First-principles data

Crystal & Symmetry & System & Method & Remark & Result \\
\hline
CsRbK2Ca4Sb4 & I4mm & - & AK13 & doubtful & harmonic average of the effective mass of holes over crystal directions 4.908 mₑ \\
ordered Ba$_{0.8}$Ca$_{0.2}$F$_2$ & I4/m, tetragonal & - & r2SCAN & doubtful & harmonic average of the effective mass of holes over crystal directions 3.895 mₑ \\
NaAgTeI$_6$ & R3, rhombohedral & - & LDA & doubtful & harmonic average of the effective mass of holes over crystal directions 1.342 mₑ \\
Ca$_3$Y$_3$P$_3$TeS$_2$ & Cm, monoclinic & - & r2SCAN & - & harmonic average of the effective mass of holes over crystal directions 0.595 mₑ; Voigt–Reuss–Hill shear modulus 45.82 GPa; modulus of elasticity (Hill average) 111.4 GPa; formation energy referenced to the R3m phases of CaYPTe and CaYPS 24.41 meV/atom; ν$_{VRH}$ 0.216; polycrystalline longitudinal sound velocity 5.803 km/s \\
Ba$_6$In$_4$O$_{10}$TeSe & I4/mmm, tetragonal & - & r2SCAN & - & harmonic average of the effective mass of holes over crystal directions 0.771 mₑ; formation energy referenced to the P4/mmm phases of Ba$_3$In$_2$O$_5$Se and Ba$_3$In$_2$O$_5$Te 3.175 meV/atom \\
ScBiSb$_2$Se$_6$ & Cm, monoclinic & two-dimensional (2D) nanosheet, 1 monolayer & LDA & - & harmonic average of the effective mass of holes over crystal directions 0.775 mₑ \\
ordered Ba$_{0.5}$Sr$_{0.5}$Te & R3m, rhombohedral & - & PBEsol+D3(BJ) & - & harmonic average of the effective mass of holes over crystal directions 0.341 mₑ \\
ordered Cs$_{0.5}$Rb$_{0.5}$InO & Cm, monoclinic & - & optB86b-vdW & - & harmonic average of the effective mass of holes over crystal directions 1.306 mₑ \\
tetragonal H$_4$NI & - & two-dimensional (2D) nanosheet, 1 monolayer & LDA & - & harmonic average of the effective mass of holes over crystal directions 4.030 mₑ \\
Sr2CaBN3 & P4/mmm & - & PBEsol & doubtful & harmonic average of the effective mass of holes over crystal directions 0.623 mₑ \\
BaSr$_2$Si$_3$O$_9$ & R3m, rhombohedral & - & PBEsol+D3 & - & harmonic average of the effective mass of holes over crystal directions 1.524 mₑ \\
Sr6Al3GaAs8 & P1 & - & r2SCAN & - & harmonic average of the effective mass of holes over crystal directions 0.311 mₑ; formation energy referenced to the C2/c phases of Sr$_3$Ga$_2$As$_4$ and Sr$_3$Al$_2$As$_4$ 0.275 meV/atom \\
ordered Ba$_{0.5}$Sr$_{0.5}$InI$_3$ & R3, rhombohedral & - & PBEsol & - & harmonic average of the effective mass of holes over crystal directions 0.731 mₑ; Voigt–Reuss–Hill shear modulus 2.66 GPa; modulus of elasticity (Hill average) 7.52 GPa; C$_{11}$ 19.79 GPa; C$_{12}$ 15.45 GPa; C$_{13}$ 12.58 GPa \\
In$_2$Al$_3$GaSe$_6$ (indium aluminum gallium selenide) & Cm, monoclinic & - & rev-vdW-DF2 & - & harmonic average of the effective mass of holes over crystal directions 1.086 mₑ; formation energy referenced to the C2/m phases of InGa$_2$Se$_3$ and InAl$_2$Se$_3$ -8.394 meV/atom \\
ordered Sn$_{0.25}$Ge$_{0.5}$Si$_{0.25}$SeS & P2, monoclinic & - & r2SCAN & - & harmonic average of the effective mass of holes over crystal directions 1.427 mₑ; Voigt–Reuss–Hill shear modulus 13.78 GPa; modulus of elasticity (Hill average) 33.89 GPa; formation energy referenced to the P2 phases of SnGe$_2$SiSe$_8$ and SnGe$_2$SiS$_8$ 5.174 meV/atom; ν$_{VRH}$ 0.230; polycrystalline longitudinal sound velocity 3.222 km/s \\
KAg$_2$VO$_4$ (potassium silver vanadium oxide) & I-42m, tetragonal & - & r2SCAN+D3(BJ)-ATM & - & harmonic average of the effective mass of holes over crystal directions 1.055 mₑ \\